| Compound | Symmetry | Case | Theory | Remark | Result |
|---|---|---|---|---|---|
| zincblende GaAs | F-43m | complex formed by a S atom occupying an As lattice site and the Ga vacancy, charge 0, spin 1, about Cs symmetry, nucleus: S with 3 Ga at 2.37 Å, part of the defect, 4.01 Å from the atom with the most spin | HSE06 | the ground state is unsure; the isotropic part lacks core polarization | isotropic ³³S hyperfine coupling a -0.71 MHz; axial ³³S hyperfine coupling b (A∥ = a + 2b) -0.18 MHz |
| zincblende InP | - | B atom occupying a P lattice site, charge-neutral, N↑ − N↓ = 2 | HSE06 (partly with r²SCAN force constants) + T-matrix and Boltzmann transport | the same calculation in r2SCAN missed its lab check; leaves out scattering by the defect's spin or reorientation; rough, as it's largely extrapolated to long waves; rough, as its electronic state depends on the k-points | lattice thermal conductivity at 300 K (1e21 defects/cm³) 4.16 W/(m K) |